Computed values

monoclinic BiAlSe [P2_1/m] / r2SCAN+rVV10 / 1D u_rms(Bi) at 298 K 0.172 Å / 1D u_rms(Al) at 298 K 0.137 Å / 1D u_rms(Se) at 298 K 0.135 Å
spinel Li2ZnCl4 / DFT-r2SCAN / 1D u_rms(Li) at 298 K 0.175 Å / 1D u_rms(Zn) at 298 K 0.120 Å / 1D u_rms(Cl) at 298 K 0.124 Å
GdFeO3 [Pnma] / r2SCAN+U / 1D u_rms(Gd) at 298 K 0.069 Å / 1D u_rms(Fe) at 298 K 0.063 Å / 1D u_rms(O) at 298 K 0.076 Å
LiGaCl3 [Pnma] / DFT-r2SCAN / 1D u_rms(Li) at 298 K 0.218 Å / 1D u_rms(Ga) at 298 K 0.132 Å / 1D u_rms(Cl) at 298 K 0.154 Å